First-principles data

## Fe8Co5Ni3 (space group P2/m)
DFT (PBEsol) results
near-Fermi-level density of states (DOS, window half-width ≈ 0.4 eV): 0.990 states/eV per atom
spin polarisation near the Fermi level: -54.55 %
highest spin moment of any atom: 2.656 Bohr magnetons

## tetragonal Ti<sub>3</sub>C<sub>2</sub>F (space group P-4m2, no. 115)
BLYP results
near-Fermi-level density of states (DOS, window half-width ≈ 0.4 eV): 0.744 states/eV per atom

## CoNiGe2 (space group Pmn21), (100) surface, 6.8 Å film
DFT (PBE) results
near-Fermi-level density of states (DOS, window half-width ≈ 0.4 eV): 0.733 states/eV per atom

## cubic NaZn<sub>13</sub> (space group Fm-3c, no. 226), V<sub>Zn</sub><sup>×</sup> (10-fold site), 28-atom supercell
DFT (PBEsol) results
near-Fermi-level density of states (DOS, window half-width ≈ 0.4 eV): 0.244 states/eV per atom

## Ge5C (space group P3m1), neutral He interstitial, 24-atom cell
DFT (PBEsol) results
near-Fermi-level density of states (DOS, window half-width ≈ 0.4 eV): 0.121 states/eV per atom

## HfSn3Te4S4, sheet
DFT (LDA) results
near-Fermi-level density of states (DOS, window half-width ≈ 0.4 eV): 0.225 states/eV per atom

## tetragonal Na<sub>2</sub>MnCoAs<sub>2</sub> (space group P-4m2, no. 115)
DFT (PBEsol) results
remark: doubtful
near-Fermi-level density of states (DOS, window half-width ≈ 0.4 eV): 0.580 states/eV per atom
spin polarisation near the Fermi level: 1.67 %
highest spin moment of any atom: 2.353 Bohr magnetons

## trigonal Ti<sub>3</sub>Ta<sub>3</sub>Ru<sub>4</sub>Cu<sub>2</sub> (space group P-3m1, no. 164), Sc<sub>Ti</sub> (14-fold site), doped with 8.33% scandium
DFT (r2SCAN) results
near-Fermi-level density of states (DOS, window half-width ≈ 0.4 eV): 0.501 states/eV per atom